DFT results

| Formula | Space group | Case | Method | Remark | Result |
|---|---|---|---|---|---|
| wurtzite GaN | P63mc | vacancy of N, charge +2, spin 1/2, about C3v symmetry, nucleus: N with 4 Ga at 1.88 to 2.00 Å, 3.3 Å from the atom with the most spin, mean of 3 alike | r2SCAN on HSE06 geometries | this charge is never the stable one | quadrupole coupling eQVzz/h of ¹⁴N 0.65 MHz; net spin on the atom (in its Voronoi cell) 0.022 electrons |
| gaseous Hf(NH2) | - | name: amidohafnium | ωB97M-V//ωB97X-D3(BJ) | not checked against measurements; spin-contaminated | vertical ionization energy 6.36 eV; adiabatic ionization energy 6.25 eV |
| amorphous SiO2 with 4.1×10¹⁴ OH/cm² | - | reaction C2H5O* + H2 → EtOH + H* at a full inhibitor layer of ethanol (bound by EtOH + OH* → C2H5O* + H2O; 3.4 per nm²), in-plane cell area 1.45 nm² | ωB97M-V//r2SCAN+rVV10 | r2SCAN+rVV10 missed its lab check on layers' densities and losses; one patch of a glass that a learned potential made; the slab has a lower form | reaction energy (from the separated reactants to the adsorbed products) 0.80 eV; reaction energy (from the separated reactants to the separated products) 1.31 eV; desorption energy of the gaseous product 0.51 eV |
| 4H-SiC | - | P_C–P_Si complex, 4H polytype, charge 0, on the C site with 4 Si at 1.88 to 1.90 Å and the Si site with 4 C at 1.88 to 1.89 Å, atom: C with 1 P at 1.81 Å and 3 Si at 1.89 to 1.90 Å, 1.8 Å from the defect | DFT-r2SCAN | - | Bader charge of C (ground state) -2.51 e; change in the Bader charge of C (from the perfect crystal) 0.22 e |